DFT (LDA) predicts that IrAsF (space group P3m1, trigonal) (2 GPa) has a density of states N(E) averaged over approximately EF ± 0.2 eV of 0.970 states/eV per atom and a Fermi velocity averaged over the Fermi surface of 2.230 10⁵ m/s.
TPSS gives HfRu2N3 (space group P-3m1, trigonal) (remark: doubtful: it includes the strain energy of another functional's geometry) a formation energy from the elements of -0.22 eV per atom.
DFT (LDA) gives SnPtS4 (space group P3m1, trigonal) (-0.8% isotropic strain within the (0001) plane) (remark: doubtful) a directionally averaged hole effective mass (harmonic mean) of 1.344 m₀.
DFT (PBE) gives ordered Ge0.1875Si0.8125 (space group Cm, monoclinic) (ε_[100] = -2%, uniaxial) a longest Si bond length in the first coordination shell of 2.423 Å and a mean strain normal to the load axis of 0.352 %.
DFT (LDA) gives GeS (space group F-43m, cubic) (remark: doubtful: it includes the strain energy of another functional's geometry) a relative total energy (Cmcm phase taken as zero) of 383.0 meV per atom.
DFT (LDA) gives HfCrN2 (space group P4/mmm, tetragonal) a density of states N(E) averaged over approximately EF ± 0.2 eV of 0.369 states/eV per atom, a Fermi velocity averaged over the Fermi surface of 5.546 10⁵ m/s, a spin polarization near EF of 13.79 % and a maximum site-projected spin moment of 2.612 μ_B.
MACE-MPA-0 (machine-learned potential) gives Zr4Ti2NbN7 (space group R-3m, rhombohedral) (+0.5% isotropic strain within the (0001) plane) an energy relative to the unstrained structure of 0.677 meV per atom and a mean in-plane stress σ∥ (positive = tensile) of 1.917 GPa.
hybrid DFT (HSE06) gives Sn2LaTaO6 (space group Pmm2) a theoretical energy gap of 1.88 eV.
HSE06@PBE predicts that Cd4Se2STe (space group Pmm2) (+3% uniaxial strain along [100]) has a theoretical smallest valence-to-conduction band gap at the same k-point of 1.214 eV.
DFT (PBEsol) gives PdCoOSe (space group R3m) a density of states N(E) averaged over approximately EF ± 0.2 eV of 0.708 states/eV per atom and a Fermi velocity averaged over the Fermi surface of 1.978 10⁵ m/s.
vdW-DF-C09 predicts that orthorhombic CrB has a theoretical energy gap of 0.00 eV. When it is measured, the band gap is 0 eV (orthorhombic, Bf type, metallic, no gap).
DFT (PBEsol) gives MnFePd6 (space group P4/mmm) (+1.5% biaxial strain in the (001) plane, other dimensions held) a magnetization M of 1.09 μ_B/atom.